a-SiO$_{2}$ carrying 1.4 free OH nm⁻², top Si atom (originally bonded to 4 O) carrying 4 tfac (the surface has 4 H on its O atoms; tfac = trifluoroacetylacetonate), 1.45 nm² surface cell
functional: r2SCAN+rVV10
remark: a state may be metastable; another Si also takes a fifth neighbour, which the equation doesn't show; crowded by its periodic images; one patch of a glass that a learned potential made; the site is in a strained three-membered ring; the surface is metastable, as it has a lower form
displacement of the Si atom toward the vacuum: 2.74 Å